{"compound": "hydrogen-terminated Si0.5Ge0.5 (100)-(2×1) with singly capped dimer atoms, modified by adding 3.3 × 10¹⁴ cm⁻² of HCl", "system": "recoil ejection of GeHSiCl3 from the surface, kick along the outward normal to the group GeHSiCl3 as a whole, which has 1 Ge-Ge and 1 Ge-Si bonds to the surface and whose Ge lies 3.46 Å below the highest atom, 1.22 nm² cell at 0 K, one trajectory after a recoil of 9.963 eV", "method": "r2SCAN molecular dynamics", "magnetization integrated over the atomic spheres of the GeHSiCl3 at 18.39 fs [μ_B]": 0.00, "magnetization integrated over the atomic spheres of the GeHSiCl3 at 35.99 fs [μ_B]": 0.00, "magnetization integrated over the atomic spheres of the GeHSiCl3 at 55.79 fs [μ_B]": 0.00, "magnetization integrated over the atomic spheres of the GeHSiCl3 at 90.99 fs [μ_B]": 0.00, "magnetization integrated over the atomic spheres of the GeHSiCl3 at 126.19 fs [μ_B]": 0.14, "magnetization integrated over the atomic spheres of the GeHSiCl3 at 137.19 fs [μ_B]": 0.20}